Calculated properties

CrFeCoSi (space group F-43m) / MACE-MPA-0 (machine-learned potential) (remark: without LO-TO splitting) / ω_max(Γ) 307 cm⁻¹
MgCdZn2Te4 (space group P-4m2) / DFT-r2SCAN (remark: without LO-TO splitting) / ω_max(Γ) 285 cm⁻¹
Ti3Zn2Cd (space group Cmmm) / DFT-PBEsol (remark: without LO-TO splitting) / ω_max(Γ) 257 cm⁻¹
Rb2CdF4 (space group I4/mmm) / DFT-HSE06 (remark: without LO-TO splitting) / ω_max(Γ) 395 cm⁻¹
Zr2IClBr4 (space group Pm) / r2SCAN+D3(BJ) (remark: without LO-TO splitting) / ω_max(Γ) 293 cm⁻¹
Y4Te3S4 (space group C2/m) / DFT-PBEsol (remark: without LO-TO splitting) / ω_max(Γ) 322 cm⁻¹
Mg2PtAg (space group P4/mmm) / DFT-PBEsol (remark: without LO-TO splitting) / ω_max(Γ) 288 cm⁻¹
Pb2CrO4 (space group I4/mmm) / DFT-r2SCAN (remark: without LO-TO splitting) / ω_max(Γ) 526 cm⁻¹